PBEsol run on InGaOSe₂ (space group No. 9) finished: ⟨d_NN⟩ (O site, 2-fold coordination) = 1.894 angstrom
r²SCAN+D3(BJ) run on PO2 (space group C2) finished: ⟨d_NN⟩ (O site, 2-fold coordination) = 1.607 angstrom